Simulation summary

Formula, Symmetry, Theory, Result
hexagonal Hf7Pt3, P63mc, DFT (r2SCAN), Hf 5d partial density of states at the Fermi level per eV per Hf atom 0.99; Pt 5d partial density of states at the Fermi level per eV per Pt atom 0.17
monoclinic BaAu4Sn, C2/m, DFT (r2SCAN), per-atom electron population of the occupied Sn(5p) states 3.0; occupied Sn 5p band center relative to the Fermi level -3.34 eV
orthorhombic Ca2PdAuAl4, Amm2, DFT (r2SCAN), stiffness matrix element C11 116 GPa; stiffness matrix element C12 67.9 GPa; stiffness matrix element C13 20.2 GPa; stiffness matrix element C22 156 GPa; stiffness matrix element C23 46.4 GPa; stiffness matrix element C33 80.7 GPa
monoclinic C11H16BrN, P21, r2SCAN+rVV10, ⟨V_Bader⟩(C) 10.2 Å3; ⟨V_Bader⟩(H) 6.4 Å3; ⟨V_Bader⟩(N) 9.0 Å3; ⟨V_Bader⟩(Br) 42.8 Å3
CsFeAlF6, Pnma, r2SCAN+U, enthalpy of formation -3.3 eV/atom
tetragonal Mg6AuGa, I4/mmm, DFT (r2SCAN), compression modulus 50 GPa
tetragonal NbPd6Au2, P42/mnm, DFT (r2SCAN), optical absorption per unit volume of a small spherical particle in water between 400 and 700 nm 10 μm²/μm³; optical absorption per unit volume of a small spherical particle in water between 700 and 1350 nm 3.4 μm²/μm³
rhombohedral As3Se2, R-3m, r2SCAN+rVV10, Fermi-level density of states 0.41 per eV per atom